O3 Ti1 V1 in R3̄
functional: r²SCAN
magnetic moment: 0.00 μB per atom

Zr3AlN in Pm-3m
functional: r²SCAN
magnetic moment: 0.00 μB per atom

Ca1 O2 Zn1 in Pnma
functional: r²SCAN
magnetic moment: 0.00 μB per atom

calcite-type indium borate in R3̄c
functional: r²SCANh
magnetic moment: 0.00 μB per atom

Sb1 Se3 Y4 in R3̄m
functional: r²SCAN
magnetic moment: 0.00 μB per atom

rock-salt LaSe in Fm-3m
functional: r²SCAN
magnetic moment: 0.00 μB per atom

Al2 Cu1 I1 Se3 in P1
functional: HSE
magnetic moment: 0.00 μB per atom

Nb2VB6 in P6/mmm
functional: r²SCAN+rVV10
magnetic moment: 0.00 μB per atom